KHgAs in P63/mmc, (11-20) surface, 6.8 Å film by r2SCAN -> ionisation energy 4.03 eV
ZrGeTe4 in Cmc21, (110) surface, 3.8 Å film by PBE -> ionisation energy 5.03 eV
BN in P-6m2, sheet, 2 layers by r²SCAN+rVV10 (remark: doubtful) -> conduction band minimum below the vacuum level 1.06 eV; vs expt.: BN (cubic, F-43m): electron affinity -0.3 eV
ordered NbMoS2.5Se1.5 in P3m1, Sb-on-Se substitution (SbSe) (site 3 of 3), 16.7% Sb doping by PBE+D3(BJ) -> density of states N(E) averaged over approximately EF ± 0.4 eV 0.368 states/eV per atom
rock-salt ZrC(110) in Fm-3m, t_film = 5.0 Å by PBE -> work function 3.45 eV; vs expt.: ZrC (Fm-3m): work function 3.8 eV
ordered InTe0.25Se0.25S0.5 in Cm, freestanding sheet, 2-layer stack by PBE+D3(BJ) -> conduction-band effective mass 0.18 m_0
MoSeTe in P-3m1, freestanding sheet, 3-layer stack by rev-vdW-DF2 (remark: doubtful) -> ionisation energy 5.14 eV
ordered AgIn0.5Ga0.5S2 in I-4, neutral Ag-on-Ga antisite (AgGa), 32-site supercell by PBE -> mean outward NN displacement Δr around the defect 0.157 Å, maximum host-atom displacement 0.162 Å